Simulation summary

DFT (r2SCAN) predicts that Ba2Ca4TiO8 (I4/mmm) (remark: doubtful) has a harmonic average of the effective mass of holes over crystal directions of 0.844 m_e.
MGGAC predicts that CO2 (P42/mnm) (at 0.5 GPa) (remark: doubtful) has a harmonic average of the effective mass of holes over crystal directions of 3.191 m_e.
vdW-DF predicts that SrSnN2O8 (C2/m) (remark: doubtful) has a harmonic average of the effective mass of holes over crystal directions of 2.193 m_e.
MS0 gives Na2TaVS4 (P-6) (remark: doubtful: the gap is so narrow that the bands may be inverted) a harmonic average of the effective mass of holes over crystal directions of 0.592 m_e.
SCAN predicts that Y4S3O4 (Amm2) (at 3 GPa) has a harmonic average of the effective mass of holes over crystal directions of 0.908 m_e.
DFT (r2SCAN) predicts that Cs3K2AuP2 (R-3m) (remark: doubtful) has a harmonic average of the effective mass of holes over crystal directions of 1.097 m_e.
DFT (r2SCAN) gives MgBe3Se4 (P-43m) (-3% isotropic strain within the (001) plane) a harmonic average of the effective mass of holes over crystal directions of 0.454 m_e, an E(ε) − E(0) of 12.89 meV atom⁻¹ and a mean biaxial stress (tension positive) of -3.658 GPa.
rev-vdW-DF2 gives Ba3SrGe2O6 (P-3m1) (-1% biaxial strain in the (10-10) plane) a harmonic average of the effective mass of holes over crystal directions of 1.011 m_e.
optB88-vdW predicts that C10H5ClO3 (P-1) (at 4 GPa) (remark: doubtful) has a harmonic average of the effective mass of holes over crystal directions of 7.057 m_e.
DFT (r2SCAN) predicts that In2Hf2O7 (C2/m) (using the Ga2Hf2O7 cell parameters) (remark: doubtful) has a harmonic average of the effective mass of holes over crystal directions of 1.377 m_e.
optB88-vdW predicts that LiBrF6 (R-3m) has a harmonic average of the effective mass of holes over crystal directions of 3.572 m_e.
vdW-DF-cx predicts that CdP2 (Pna21) (at 1 GPa) has a harmonic average of the effective mass of holes over crystal directions of 0.527 m_e.
DFT (r2SCAN) predicts that RbAg2AuSe2 (C2/m) has a harmonic average of the effective mass of holes over crystal directions of 0.533 m_e.
DFT-PBEsol predicts that InGa2Al3As6 (P3m1) (-1.6% [11-20] uniaxial strain) has a harmonic average of the effective mass of holes over crystal directions of 0.193 m_e, an E(ε) − E(0) of 1.992 meV atom⁻¹ and a uniaxial stress σ (positive in tension) of -1.658 GPa.
r2SCAN+D3(BJ) gives C2H6Cl2STe (P21) a harmonic average of the effective mass of holes over crystal directions of 5.266 m_e.
hybrid DFT (HSE06) gives ScO2 (C2/m) (-1.2% isotropic strain within the (001) plane) (remark: doubtful) a harmonic average of the effective mass of holes over crystal directions of 2.282 m_e.
WC gives LaLiCdAs2 (P3m1) a harmonic average of the effective mass of holes over crystal directions of 0.228 m_e.
DFT (r2SCAN) predicts that Ga6AlP6Sb (R3m) (remark: doubtful: the gap is so narrow that the bands may be inverted) has a harmonic average of the effective mass of holes over crystal directions of 0.221 m_e.
DFT (r2SCAN) gives Cs2NaLi2Br5 (P1) (-3% [100] uniaxial strain) a harmonic average of the effective mass of holes over crystal directions of 1.974 m_e.
DFT (r2SCAN) gives KNaBi2Ti4O12 (Amm2) (remark: doubtful) a harmonic average of the effective mass of holes over crystal directions of 1.526 m_e.
DFT (r2SCAN) predicts that SnGe5SeTe5 (Pm) (remark: doubtful) has a harmonic average of the effective mass of holes over crystal directions of 0.229 m_e.
DFT-PBEsol gives CsK2Au3C6 (C2/m) a harmonic average of the effective mass of holes over crystal directions of 0.743 m_e.
SCAN predicts that C4O2Se4 (P21/c) (remark: doubtful) has a harmonic average of the effective mass of holes over crystal directions of 3.668 m_e.
EV93 gives CuBiO2 (P21/m) a harmonic average of the effective mass of holes over crystal directions of 1.431 m_e.